Simulation summary

We ran PET-MAD-S 1.6 (machine-learned potential) on Ga2Se2S3 (Cm) and found that its formation energy is -0.5 eV atom⁻¹.